{"compound": "ScNbCo2Sb2", "space_group": "R3m", "system": "(11-20) surface, 8.3 Å film", "method": "LDA", "CBM depth below vacuum [eV]": 4.31}
{"compound": "orthorhombic As2 Ba2 Cd1(100) surface", "space_group": "Cmc21, orthorhombic", "system": "4.6 Å film", "method": "PBEsol", "CBM depth below vacuum [eV]": 1.56}